Calculated properties

compound  case  theory  remark  result
vacant O site in amorphous In–Ga–Zn oxide (In:Ga:Zn = 3:1:2)  averaged over 4 sites, each O site surrounded by 2 In + 1 Ga, Fermi level at the conduction band minimum, referenced to ½O2  DFT-HSE06  a learned potential made the glass; not checked against measurements; some of its traps are shallow in r2SCAN, and may ionise in a larger cell  formation energy (charge 0) 2.99 eV
Cu(111) with adsorbed CCHCO  -  optB88-vdW//rev-vdW-DF2  the same calculation in rev-vdW-DF2 missed its lab check  formation energy (against CH4(g), H2O(g) and H2(g)) 6.01 eV
atomic N adsorbed on Hf/N-terminated HfN(100)  -  r2SCAN+rVV10//rev-vdW-DF2  the same calculation in rev-vdW-DF2 missed its lab check; the program warned about an electronic state  formation energy (against NH3(g) and H2(g)) 1.00 eV
Cl_O in amorphous In-Ga-Zn-O (In:Ga:Zn = 3:1:1)  n-type limit (E_F at the CBM), ½Cl2 and ½O2 reservoirs, O site with pre-defect bonds to In of 2.10, 2.18, 2.23 and 2.40 Å  HISS  a learned potential made the glass; not checked against measurements; one site in one model  formation energy (charge +1) 1.64 eV
single Cl-for-O substitution in an amorphous InGaZnO4 model obtained by cooling at 3 K ps⁻¹  n-type limit (E_F at the CBM), chemical potentials set by ½Cl2 and ½O2, original first shell of the O site: Zn at 1.98 Å, In at 2.15, 2.17 and 2.19 Å  DFT-HSE06  a learned potential made the glass; not checked against measurements; one site in one model  formation energy (charge +1) 2.05 eV
SiI3* on Si-terminated tetragonal MoSi2(112) precovered with 7.3 Si*/nm²  periodic surface cell of 1.24 square nanometres  rev-vdW-DF2  this method missed its lab check on clean surfaces; the surface itself rearranges; the layer rearranges into a lower form than its reference; the search may have missed a lower arrangement of the layer  formation energy (against HI(g), SiH4(g) and H2(g)) -3.39 eV; change in adsorption energy from the clean surface (positive if weaker) 0.19 eV
Si-terminated IrSi(011) slab (axes b < a < c) carrying adsorbed SiClI  -  RPBE//rev-vdW-DF2  the same calculation in rev-vdW-DF2 missed its lab check  formation energy (against HCl(g), SiH4(g), HI(g) and H2(g)) -2.43 eV
C vacancy near the interface of SiO2 on 4H-SiC(11-20)  0.8 Å into the 4H-SiC from interface 2, at a site bonded to 1 O + 3 Si, Fermi level at the VBM of 4H-SiC, against graphite  DFT-r2SCAN  one site in one model; not converged with the cell's size; an unsure charge correction; not checked against measurements  formation energy (charge -4) 9.53 eV
surface vacancy in fcc Al(331)  bigger slab supercell, 135 atomic sites, without reconstruction  DFT-r2SCAN  not checked against measurements  formation energy (against the bulk) 0.16 eV
Ru(10-15) with adsorbed CH3CH2C(C)(O)CHCC  -  optB88-vdW//rev-vdW-DF2  the same calculation in rev-vdW-DF2 missed its lab check  formation energy (against CH4(g), H2O(g) and H2(g)) 5.68 eV
Si(CH3)2(N(CH3)2) on W(110)  -  r2SCAN+rVV10//rev-vdW-DF2  the same calculation in rev-vdW-DF2 missed its lab check  formation energy (against CH4(g), NH3(g), SiH4(g) and H2(g)) -0.28 eV
an interstitial H2 molecule in amorphous In-Ga-Zn oxide (In:Ga:Zn = 2:2:1)  mean over sites beside voids, Fermi level at the conduction band minimum, against H2 gas  DFT-HSE06  a learned potential made the glass; not checked against measurements  formation energy (charge 0, where H2 stays whole) 0.21 eV
interstitial O in amorphous In-Ga oxide (In:Ga = 1:2)  at a site where it rests at charge 0 as a peroxide ion, with O bonded to Ga at 1.88 Å, Ga at 2.12 Å, and O bonded to Ga at 2.00 Å, Ga at 2.01 Å, Fermi level at the conduction band minimum, against ½O2  DFT-r2SCAN  a learned potential made the glass; not checked against measurements, and a related check on crystals missed; one site in one model  formation energy (charge 0) 0.90 eV
Al(N(CH3)3) adsorbed on Pt(111)  -  r2SCAN+rVV10//rev-vdW-DF2  the same calculation in rev-vdW-DF2 missed its lab check  formation energy (against Al(s), CH4(g), NH3(g) and H2(g)) -1.05 eV
N_O in amorphous In-Ga-Zn-O (In:Ga:Zn = 2:1:1)  E_F = E_C, relative to ½N2 and ½O2, O site with neighbors Ga (1.86 Å), Ga (1.88 Å), Zn (2.10 Å) and In (2.14 Å) in the pristine host  DD-PBE0  a learned potential made the glass; not checked against measurements, and a related check on crystals missed; one site in one model  formation energy (charge +1) 5.90 eV; formation energy (charge -1) 3.24 eV
TiCp adsorbed on N/Ti-terminated TiN(100)  -  rev-vdW-DF2  this method missed its lab check  formation energy (against Ti(s), CH4(g) and H2(g)) 5.22 eV
atomic Al adsorbed on Al-terminated θ-CuAl2(001)  -  rev-vdW-DF2  this method missed its lab check  formation energy (against Al(s)) 0.06 eV
N_O in amorphous In-Ga-Zn-O (In:Ga:Zn = 5:1:3)  fourfold-coordinated O site, originally 1.92 Å from Ga, 2.14 Å from Zn, 2.26 and 2.28 Å from two In, Fermi level at the bottom of the conduction band, ½N2 and ½O2 as references  DD-PBE0  a learned potential made the glass; not checked against measurements, and a related check on crystals missed; one site in one model  formation energy (charge +1) 5.27 eV; formation energy (charge -1) 3.40 eV
CH2CH adsorbed on δ-Ni2Si(100) (b < a < c setting) with Ni termination  -  r2SCAN+rVV10//rev-vdW-DF2  the same calculation in rev-vdW-DF2 missed its lab check  formation energy (against CH4(g) and H2(g)) 1.87 eV
SiN(CH3)2* on TiSi2(131) (C54 phase, Si/Ti termination, cell with a < b < c)  -  optB88-vdW//rev-vdW-DF2  the same calculation in rev-vdW-DF2 missed its lab check  formation energy (against CH4(g), NH3(g), SiH4(g) and H2(g)) -0.19 eV
Cl on O's site in amorphous In-Ga-Zn oxide (In:Ga:Zn = 10:1:1)  mean over sites, Fermi level at the conduction band minimum, against ½Cl2 and ½O2  HISS  a learned potential made the glass; not checked against measurements; some sites trap no further electrons  formation energy (charge +1) 1.77 eV
N_O in amorphous In-Ga-Zn-O (In:Ga:Zn = 1:4:1)  site: O, original coordination: 2 Ga (1.81, 1.91 Å) + 1 In (2.12 Å), Fermi level: CBM, reference states: ½N2 and ½O2  HSE06 (relaxed in HSE06)  a learned potential made the glass; not checked against measurements, and a related check on crystals missed; one site in one model  formation energy (charge +1) 5.62 eV; formation energy (charge 0) 4.65 eV; formation energy (charge -1) 3.43 eV
Rh(cod)Cp adsorbed on Rh(111) precovered with 3.8 NH per nm²  1.57 nm² cell, cod: 1,5-cyclooctadiene  RPBE//rev-vdW-DF2  the same calculation in rev-vdW-DF2 missed its lab check on clean surfaces  formation energy (against Rh(cod)Cp(g)) 0.29 eV
V_O near the a-SiO2/a-InGaZnO4 interface, model 2  distance to interface 2 = 1.3 Å, in a-InGaZnO4, neighbors 2 × In, 1 × Zn, E_F − E_VBM(a-InGaZnO4) = 0, μ from the O2 molecule  DFT-HSE06  one site in one model; not checked against measurements  formation energy (charge 0) 3.24 eV
SiH3 adsorbed on Ni/Si-terminated NiSi(111) precovered with 0.6 iPr-dad per nm²  1.54 nm² cell, iPr-dad: 1,4-diisopropyl-1,4-diazabutadiene  RPBE//rev-vdW-DF2  the same calculation in rev-vdW-DF2 missed its lab check on clean surfaces  formation energy (against SiH4(g) and H2(g)) -0.54 eV
single Cl-for-O substitution in amorphous-phase Ga2O3  on a threefold O site with Ga neighbors at 1.83, 1.91 and 1.92 Å in the pristine host, Fermi energy at the conduction band edge, with respect to ½Cl2 and ½O2  HISS  a learned potential made the glass; not checked against measurements; one site in one model  formation energy (charge +1) 3.79 eV
interstitial O in amorphous In-Zn oxide (In:Zn = 5:1)  at a site where it rests at charge 0 as a peroxide ion, with O bonded to Zn at 1.98 Å, Zn at 2.05 Å, In at 2.22 Å, and O bonded to Zn at 2.01 Å, In at 2.42 Å, In at 2.44 Å, Fermi level at the conduction band minimum, against ½O2  DFT-r2SCAN  a learned potential made the glass; not checked against measurements, and a related check on crystals missed; one site in one model; includes a lasting rearrangement of the glass  formation energy (charge -2) -0.25 eV
MoO(OH)I2 adsorbed on Mo(321)  -  RPBE//rev-vdW-DF2  the same calculation in rev-vdW-DF2 missed its lab check; a bond is so stretched that an adsorbate may be little more than its pieces; some starts fell apart, so it may be short-lived  formation energy (against Mo(s), HI(g), H2O(g) and H2(g)) -5.76 eV
Zr(MeCp) adsorbed on Si-terminated ZrSi2(021) (axes c < a < b)  -  optB88-vdW//rev-vdW-DF2  the same calculation in rev-vdW-DF2 missed its lab check  formation energy (against Zr(s), CH4(g) and H2(g)) 3.12 eV
O interstitial in amorphous In-Ga-Zn-O (In:Ga:Zn = 3:2:1)  at a site where it rests at charge 0 as a peroxide ion, with O bonded to Ga at 1.94 Å, Ga at 2.00 Å, and O bonded to Zn at 1.97 Å, Zn at 2.35 Å, Fermi level at the conduction band minimum, against ½O2  HISS  a learned potential made the glass; not checked against measurements, and a related check on crystals missed; one site in one model  formation energy (charge 0) 1.11 eV; formation energy (charge -2) -1.40 eV
CH on Si/Ti-terminated Ti5Si3(0001)  -  RPBE//rev-vdW-DF2  the same calculation in rev-vdW-DF2 missed its lab check; the program warned about an electronic state  formation energy (against CH4(g) and H2(g)) 0.76 eV
interstitial O2 molecule in a-GaZnO with Ga:Zn = 1:1  cavity-adjacent site, triplet η¹-O2 on Zn when q = 0, r(Zn–O) = 2.46 Å, terminal O not metal-coordinated, E_C − E_F = 0, relative to O2(g)  DFT-HSE06  a learned potential made the glass; not checked against measurements, and a related check on crystals missed; without dispersion; one site in one model  formation energy (charge 0) 0.82 eV; formation energy (charge -1) 0.16 eV; formation energy (charge -2) -0.80 eV